Computed values

Q: What does DFT (PBEsol) give for Ti₃HfAl₂C₂ [P3m1, trigonal]?
A: The lowest optical phonon at the zone centre (negative if imaginary) is 80.52 cm⁻¹.